Computed values

Q: What does LAK on r²SCAN+rVV10 geometries give for 2H-MoS2 (space group P63/mmc) with Ge replacing 2.08% of the S atoms (7.7×10²⁰ cm⁻³) (bulk layered crystal, periodic array of neutral dopants, at the undoped r2SCAN+rVV10 lattice, no spin-orbit coupling) (remark: not checked against measurements)?
A: The ΔE_CBM (doped minus undoped, host cores aligned) is 0.010 eV, the unfolded weight at the conduction band edge E_c is 94 % and the projection of the CBM state onto Ge is 0.2 %.

Q: What does r²SCAN ΔSCF give for an O atom (bonded to 2 W at 2.05 to 2.18 Å and 2 Hf at 2.14 to 2.21 Å; 3.9 Å from the defect's centre; 1.6 Å into the orthorhombic Hf0.5Zr0.5O2 from the electrode's outer plane that the polarization points towards) at F on O's site (2.1 Å into the orthorhombic Hf0.5Zr0.5O2 from the electrode's outer plane that the polarization points towards) in a stack of orthorhombic Hf0.5Zr0.5O2 MIM structure with W(001) electrodes (remark: atoms' shifts narrowly missed their lab check; one small model of the interface; the oxide's binding energies are probably too high)?
A: The O 1s CEBE (zero at E_F, scale calibrated to one measured line) is 531.17 eV.

Q: What does r²SCAN on HSE06 geometries give for Si on Hf's site next to interstitial H in HfSiO4 [I41/amd] (charge +2, spin 1/2, about C1 symmetry, nucleus: O with 1 Si at 1.58 Å, 1 H at 1.81 Å and 1 Hf at 2.10 Å, 2.55 Å from the atom with the most spin) (remark: in a test radical the isotropic part was over 25% off the all-electron value)?
A: The ¹⁷O A_iso is -14.8 MHz and the ¹⁷O dipolar hyperfine coupling T (A∥ = a_iso + 2T) is -15.5 MHz.

Q: What does HSE06 ΔSCF on r²SCAN+rVV10 geometries give for a C atom (bonded to H, C and S; one of 2 alike) of intact adsorbed thiophene on clean (101)-oriented anatase-type TiO2 surface (coverage 0.86 per nm²) (remark: its lab check passed, but had no case like this)?
A: The C 1s binding energy (referenced to the vacuum level of the adsorbate-free surface, calibrated to one measured line) is 290.33 eV.

Task: estimate the ωB97M-V//r²SCAN+rVV10 result for the reaction SiH2(g) + H* → SiH3* (insertion in a surface bond) at a surface N atom on H-covered (000-1) surface of GaN (H on three top atoms in four, 1.05 nm² cell) (remark: not checked against measurements).
Answer: activation barrier from the adsorbed state 3.23 eV and reverse barrier 3.56 eV

Task: estimate the DD-PBE0 on HSE06 geometries result for Ga on Zr's site next to Sc on Zr's site in monoclinic ZrO2 [P21/c] (charge -1, spin 1/2, about C1 symmetry, nucleus: Zr with 7 O at 2.05 to 2.28 Å, 2.28 Å from the atom with the most spin) (remark: this charge is never the stable one; the isotropic part lacks core polarization).
Answer: ⁹¹Zr dipolar hyperfine term T (A∥ = a_iso + 2T) 0.57 MHz

Task: estimate the r²SCAN+rVV10 result for the reaction O-H* + Co(MeCp)2 → O-Co(MeCp)* + MeCpH (first ligand exchange) on hydroxylated α-cristobalite SiO2(101) with 4.9 single silanols per nm² (1.63 nm² cell) (remark: its electronic state is in doubt).
Answer: ZPE correction to the reaction energy, separated reactants → separated products -0.04 eV

Task: estimate the LAK on r²SCAN geometries result for an O atom (bonded to 3 Ga; 3.08 Å from the defect) at an O vacancy (charge 0; the missing O was bonded to 3 Ga; nearest metals Ga at 1.5 Å, Ga at 1.5 Å, Ga at 2.4 Å, Ga at 2.9 Å and Ga at 3.3 Å) in amorphous Ga-Zn oxide (Ga:Zn = 5:1) (remark: such values missed their lab check; a learned potential made the glass).
Answer: ¹⁷O quadrupolar coupling constant C_Q 4.60 MHz

Q: What does r2SCAN meta-GGA give for a N(i) center in HfZrO4 [P2_1, No. 4] (an ordered alloy) (remark: the spin is unsure; a lower state may be missing)?
A: The N site-projected magnetic moment inside the PAW augmentation sphere, defect charge +2 is 0.43 Bohr magnetons.

Task: estimate the r²SCAN on r²SCAN+rVV10 geometries result for a surface Hf atom (bonded to 6 O, and to O of the adsorbate; 1.6 Å below the adsorbate-free surface's top heavy atom; one of 2 alike) beside intact adsorbed SO2 on hydroxyl-covered monoclinic HfO2(-111) with OH densities of 2.3 nm⁻² (terminal) and 2.3 nm⁻² (bridging) (coverage 0.76 per nm²).
Answer: Bader effective charge of hafnium in the ground state 2.67 e, net Bader charge of the core-ionized hafnium atom, core-hole charge included 2.82 e and spread of initial-state Hf 4f7/2 binding-energy shifts over like sites (maximum minus minimum) 0.11 eV

Q: What does r²SCAN + defect scattering theory give for N at a vacancy of Si near Si on Ti's site in Ti5Si3 [P6_3/mcm, No. 193] (replacing one 4d Ti atom) (remark: not checked against measurements; only the initial slope, as a whole at.% may add far less; probably only metastable against splitting into two defects)?
A: The Tr(Δρ_0)/(3c) (c → 0) is 113 μΩ cm per at.%, the a-axis residual resistivity per atomic percent in the dilute limit is 133 μΩ cm per at.% and the c-axis residual resistivity per atomic percent in the dilute limit is 73.4 μΩ cm per at.%.

Task: estimate the LAK on r²SCAN geometries result for an O atom (neighbours Ga at 1.83 Å (which has 4 O), In at 2.16 Å (5 O), In at 2.33 Å (6 O), In at 2.44 Å (5 O); 3.4 Å from the defect) at an O vacancy with one H 2.1 Å away (charge 0; as H on metal; the missing O was bonded to 2 In and 1 Zn; the metals nearest to the vacant site are In at 2.1 Å, In at 2.1 Å, Zn at 2.4 Å, Zn at 3.6 Å and Zn at 3.6 Å) in amorphous InGaZnO4 of low density (5.53 g/cm³) (remark: a learned potential made the glass; the structure isn't a minimum in HSE06; it may ionize in a larger cell; this form is never the stable one in HSE06).
Answer: N_s↑ − N_s↓ in the atom's PAW sphere 0.005 electrons and n_p↑ − n_p↓ within the atomic PAW sphere 0.031 electrons